DFT (PBEsol) predicts that LaFeSi3 (space group I4mm) has a computed bandgap of 0.00 eV.
DFT-LDA predicts that VFeGa (space group I4mm) has a computed bandgap of 0.00 eV.